compound, space group, functional, remark, density of states within about 0.2 eV of the Fermi level [states/eV per atom]
tetragonal Mg4RhNi, No. 123, WC, doubtful, 0.392